AuZr<sub>4</sub>Ge (#97)
functional: HSE06
formation energy per atom: -0.55 eV atom⁻¹

Mo<sub>3</sub>WC<sub>4</sub> (#187)
functional: BEEF-vdW
formation energy per atom: -0.17 eV atom⁻¹

Al<sub>4</sub>IrCoTi<sub>4</sub> (#2)
functional: PBEsol
remark: doubtful: it relaxed to a cell whose proportions differ from the given one's by over 8%
formation energy per atom: -0.45 eV atom⁻¹

Al4TiGeO10 (Amm2)
functional: r²SCAN+D3(BJ)-ATM
formation energy per atom: -3.02 eV atom⁻¹

Ag<sub>5</sub>Sr (#191)
functional: vdW-DF2
formation energy per atom: -0.26 eV atom⁻¹

InGaAl2Sb3As (Cm)
functional: PET-OMat-S (machine-learned potential)
formation energy per atom: -0.19 eV atom⁻¹

Al<sub>3</sub>PtTi<sub>2</sub> (#156)
functional: HSE06
formation energy per atom: -0.41 eV atom⁻¹

Nb<sub>4</sub>Ta<sub>2</sub>CN<sub>2</sub> (#5)
functional: PBEsol
formation energy per atom: -0.93 eV atom⁻¹

Pt<sub>4</sub>Ti<sub>4</sub>Ge<sub>3</sub>Si (#25)
functional: PBEsol
formation energy per atom: -0.92 eV atom⁻¹

Ag<sub>4</sub>PdSc (#216)
functional: HSE06
formation energy per atom: -0.13 eV atom⁻¹

Al<sub>5</sub>Zn<sub>3</sub> (#65)
functional: PBEsol
formation energy per atom: 0.03 eV atom⁻¹

AlGaB<sub>2</sub>As<sub>3</sub>P (#6)
functional: r2SCAN
formation energy per atom: -0.16 eV atom⁻¹

Ir<sub>3</sub>TiO<sub>8</sub> (#148)
functional: SOGGA
formation energy per atom: -1.30 eV atom⁻¹

BaGa3Sn (I4mm)
functional: HSE06
formation energy per atom: -0.45 eV atom⁻¹

Au<sub>4</sub>CaP<sub>2</sub> (#166)
functional: r²SCAN+SOC
formation energy per atom: -0.28 eV atom⁻¹

Zn<sub>2</sub>PtLa (#160)
functional: PBEsol
formation energy per atom: -0.61 eV atom⁻¹

Hf<sub>3</sub>S<sub>4</sub>Te<sub>2</sub> (#12)
functional: mBEEF
remark: doubtful: it includes the strain energy of another functional's geometry
formation energy per atom: -1.40 eV atom⁻¹

Pb3HgSe4 (P4/mmm)
functional: MS-B86bl
formation energy per atom: -0.33 eV atom⁻¹

In<sub>2</sub>Au<sub>4</sub>PBi (#139)
functional: HSE06
remark: doubtful: it relaxed to a cell whose proportions differ from the given one's by over 8%
formation energy per atom: 0.08 eV atom⁻¹

In<sub>4</sub>TlBr<sub>5</sub> (#71)
functional: r2SCAN
formation energy per atom: -0.85 eV atom⁻¹

Al<sub>4</sub>InAu<sub>5</sub> (#123)
functional: r²SCAN+SOC
formation energy per atom: -0.24 eV atom⁻¹

distrontium stannate (#11)
functional: HSE06
remark: doubtful: it includes the strain energy of another functional's geometry
formation energy per atom: -2.25 eV atom⁻¹

AuPd<sub>2</sub> (#139)
functional: PET-OMat-S (machine-learned potential)
formation energy per atom: -0.06 eV atom⁻¹

GaGe2Sb (I-42d)
functional: PBEsol+D3(BJ)
remark: doubtful: it includes the strain energy of another functional's geometry
formation energy per atom: 0.07 eV atom⁻¹

PtZrHfSe<sub>6</sub> (#8)
functional: LDA
remark: doubtful: it includes the strain energy of another functional's geometry
formation energy per atom: -0.97 eV atom⁻¹

Nb<sub>2</sub>TiN<sub>3</sub> (#186)
functional: r2SCAN
formation energy per atom: -1.11 eV atom⁻¹

MgYPdRh (F-43m)
functional: PBEsol
formation energy per atom: -0.70 eV atom⁻¹

Zn<sub>2</sub>Mg<sub>2</sub>S<sub>2</sub>SeTe (#6)
functional: PBEsol+D3(BJ)
formation energy per atom: -0.94 eV atom⁻¹

Sn3Si2C3 (Fmm2)
functional: WC
remark: doubtful: it includes the strain energy of another functional's geometry
formation energy per atom: 0.63 eV atom⁻¹

Cd2Hg5Te7 (R3m)
functional: r2SCAN
formation energy per atom: -0.30 eV atom⁻¹

Sn<sub>5</sub>S<sub>2</sub>Te<sub>3</sub> (#8)
functional: HSE06
formation energy per atom: -0.29 eV atom⁻¹

Pd2PtAu (P4/mmm)
functional: RPA@r²SCAN
formation energy per atom: -0.05 eV atom⁻¹